amorphous In-Ga-O with In:Ga = 1:2, O atom (bonded to 3 Ga; 2.90 Å from the defect) at an O vacancy holding one H (charge -1; as H on metal; the missing O was bonded to 1 In and 2 Ga; nearest metals Ga at 1.8 Å, In at 2.1 Å, Ga at 2.4 Å, In at 3.0 Å and Ga at 3.6 Å) by DFT (r2SCAN) (remark: such values missed their lab check; a learned potential made the glass; it may ionize in a larger cell; metals trap two of the electrons, and in HSE06 such forms are almost never as stable as charge +1) => nuclear quadrupole coupling constant C_Q of ¹⁷O 5.12 MHz, quadrupolar asymmetry 0.65
MgO [Fm-3m], Sc on Mg's site next to a vacancy of Mg, charge +2, spin 3/2, about C2v symmetry, nucleus: O with 5 Mg at 2.13 to 2.23 Å, with the most spin, mean of 2 alike by r2SCAN on HSE06 geometries (remark: in a test radical the isotropic part was over 25% off the all-electron value) => isotropic ¹⁷O hyperfine constant A$_{iso}$ -25.4 MHz, ¹⁷O anisotropic HFCC A$_{aniso}$ (A∥ = A$_{iso}$ + 2A_aniso) -30.0 MHz